GGA-PBEsol run on cubic SrVO3 (space group Pm-3m) finished: bandwidth W of the frontier d manifold = 2.54 eV, t_max (frontier d bands) = 0.266 eV, spread in frontier d-orbital energies εd = 0.00 eV, partially screened Coulomb interaction U of the frontier d bands (cRPA) = 3.3 eV, on-site exchange interaction J of the frontier d bands in the constrained random-phase approximation = 0.41 eV, frontier d-band interaction-to-bandwidth ratio U/W (cRPA) = 1.29